crystal & case & functional & remark & integrated s spin density within the atom's PAW sphere [electrons] & p-projected spin density integrated over the atomic PAW sphere [electrons] & d-projected spin population within the atomic PAW sphere [electrons] \\
\hline
low-density amorphous InGaZnO$_{4}$ (4.75 g/cm³) & In atom (neighbours O at 2.11, 2.11, 2.12 and 2.13 Å; H at 1.89 Å; nearest metal Zn at 3.09 Å; 1.89 Å from the defect) at an O vacancy holding one H (charge 0; as H on metal; the missing O was bonded to 2 In and 1 Ga; nearest metals Ga at 1.7 Å, In at 1.9 Å, Ga at 3.3 Å, In at 3.4 Å and Zn at 3.7 Å) & HSE06 on r2SCAN geometries & a learned potential made the glass; this form is never the stable one in HSE06 & 0.004 & 0.003 & 0.001 \\